Computed values

crystalline AlMo on amorphous Al2O3 with 2 O/nm² between them was studied in r2SCAN with HSE06 band edges (remark: a learned potential made the glass; doubtful), where its EF − Ev at the interface equals 4.361 eV.
a film of Hf5Si3(10-10) (P6_3/mcm) on RbSmO2(10-14) (R-3m) was studied in r2SCAN+rVV10, where its shortest film–substrate distance equals 2.05 Å and its interface dipole potential step ΔV equals 3.87 eV.